Simulation summary

## BaVO2(AsO4) (P2_1/c)
r2SCAN results
gap slope with pressure: -15.1 meV/GPa
computed gap slope with log volume: 0.91 eV
computed least direct gap slope with log volume: 0.88 eV
hydrostatic bulk modulus: 60.1 GPa

## BaBiNbO6 (P-31c)
r2SCAN results
gap slope with pressure: 26.0 meV/GPa
computed gap slope with log volume: -1.85 eV
computed least direct gap slope with log volume: -1.29 eV
hydrostatic bulk modulus: 71.4 GPa

## Sr3OS2 (P-3m1)
r2SCAN results
gap slope with pressure: -34.5 meV/GPa
computed gap slope with log volume: 2.09 eV
computed least direct gap slope with log volume: 1.94 eV
hydrostatic bulk modulus: 60.5 GPa

## Ca2RhSbO6 (P21/c)
r2SCAN results
gap slope with pressure: 20.1 meV/GPa
computed gap slope with log volume: -3.49 eV
computed least direct gap slope with log volume: -3.44 eV
hydrostatic bulk modulus: 174 GPa

## NaVH3BP2O10 (C2/c)
r²SCAN+U results
gap slope with pressure: -10.1 meV/GPa
computed gap slope with log volume: 0.61 eV
computed least direct gap slope with log volume: 0.68 eV
log moment slope with log volume: 0.09
hydrostatic bulk modulus: 60.5 GPa

## Sr3TeS2 (P-3m1)
r²SCAN+rVV10 results
gap slope with pressure: -59.9 meV/GPa
computed gap slope with log volume: 2.82 eV
computed least direct gap slope with log volume: 2.11 eV
hydrostatic bulk modulus: 47.2 GPa

## Sc2In4O9 (P-3c1)
r2SCAN results
gap slope with pressure: 33.0 meV/GPa
computed gap slope with log volume: -5.91 eV
computed least direct gap slope with log volume: -5.98 eV
hydrostatic bulk modulus: 179 GPa

## MgAl6O10 (Cm)
r2SCAN results
gap slope with pressure: 31.0 meV/GPa
computed gap slope with log volume: -6.42 eV
hydrostatic bulk modulus: 207 GPa

## BaAu2GeTe2Se2 (C2)
r²SCAN+rVV10 results
gap slope with pressure: -85.3 meV/GPa
computed gap slope with log volume: 2.35 eV
hydrostatic bulk modulus: 27.5 GPa

## C10H12Nd2O14 (P-1)
r²SCAN+rVV10 results
remark: 4f levels left out
gap slope with pressure: -4.0 meV/GPa
computed gap slope with log volume: 0.12 eV
computed least direct gap slope with log volume: 0.13 eV
hydrostatic bulk modulus: 30.7 GPa

## PdAuTeO6 (C2/c)
r2SCAN results
gap slope with pressure: 2.7 meV/GPa
computed gap slope with log volume: -0.29 eV
computed least direct gap slope with log volume: -0.64 eV
log moment slope with log volume: 0.22
hydrostatic bulk modulus: 106 GPa

## LaCrO4 (P21/c)
r²SCAN+U results
gap slope with pressure: 5.0 meV/GPa
computed gap slope with log volume: -0.52 eV
log moment slope with log volume: 0.23
hydrostatic bulk modulus: 105 GPa